1. substitutional S at a site 0.7 Å below the Mo(111) surface, S moves off-site on relaxation: rev-vdW-DF2 h_S above the clean-surface top atomic plane 0.75 angstrom, S off-centering distance 1.48 angstrom, S–Mo nearest-neighbour distance 2.46 angstrom, net Bader charge of S -0.90 e, maximum atomic displacement d_max in the host 0.27 angstrom